Compound, Symmetry, Functional, Remark, Result
AlGa3N2Sb2, P3m1, MACE-MPA-0 (machine-learned potential), -, VRH shear modulus G 12.66 GPa; VRH Young's modulus 35.30 GPa; elastic tensor component C11 111.9 GPa; elastic tensor component C12 54.20 GPa; elastic tensor component C13 21.52 GPa; elastic tensor component C33 90.96 GPa
AlSbAs2, "Cm, no. 8", PET-OMAD-S (machine-learned potential), -, VRH shear modulus G 33.60 GPa; VRH Young's modulus 85.49 GPa; Poisson's ratio (Voigt–Reuss–Hill average) 0.272; polycrystalline longitudinal sound velocity 4.375 km s⁻¹; transverse acoustic velocity v_T in polycrystalline form 2.448 km s⁻¹; θ_D^el 289.1 K
Al2B6N5P3, "P3m1, no. 156", PET-OMat-S (machine-learned potential), -, VRH shear modulus G 132.8 GPa; VRH Young's modulus 326.2 GPa; elastic tensor component C11 360.0 GPa; elastic tensor component C12 134.8 GPa; elastic tensor component C13 61.17 GPa; elastic tensor component C33 583.5 GPa
V5FeRu2, "Cmmm, no. 65", PET-OMat-S (machine-learned potential), -, VRH shear modulus G 98.94 GPa; VRH Young's modulus 257.3 GPa; highest Γ-point phonon frequency of the simulation cell 296.6 cm^-1; V5Ru3–V5Fe3 mixing energy (Cmmm endmembers as reference) 6.951 meV per atom; Poisson's ratio (Voigt–Reuss–Hill average) 0.300; polycrystalline longitudinal sound velocity 6.528 km s⁻¹
Mg2Zr2Li, "I4/mmm, no. 139", PET-OMat-S (machine-learned potential), doubtful: it relaxed to a cell whose proportions differ from the given one's by over 8%, VRH shear modulus G 26.84 GPa; VRH Young's modulus 69.05 GPa; elastic tensor component C11 71.16 GPa; elastic tensor component C12 44.81 GPa; elastic tensor component C13 43.84 GPa; elastic tensor component C33 77.30 GPa
ordered Mg0.75Cd0.25Se, "Cm, no. 8", DFT-r2SCAN, -, VRH shear modulus G 16.79 GPa; VRH Young's modulus 45.36 GPa; highest Γ-point phonon frequency of the simulation cell 312.3 cm^-1; CdSe–MgSe mixing energy (P63mc endmembers as reference) 2.487 meV per atom; Poisson's ratio (Voigt–Reuss–Hill average) 0.351; polycrystalline longitudinal sound velocity 4.340 km s⁻¹
Al6P2AsSb3, "P3m1, no. 156", PET-OMAD-S (machine-learned potential), -, VRH shear modulus G 30.50 GPa; VRH Young's modulus 78.58 GPa; elastic tensor component C11 102.2 GPa; elastic tensor component C12 44.24 GPa; elastic tensor component C13 34.76 GPa; elastic tensor component C33 125.6 GPa
KInO2, "P-3m1, no. 164", DFT-PBEsol, -, VRH shear modulus G 44.45 GPa; VRH Young's modulus 115.0 GPa; elastic tensor component C11 189.6 GPa; elastic tensor component C12 69.95 GPa; elastic tensor component C13 27.95 GPa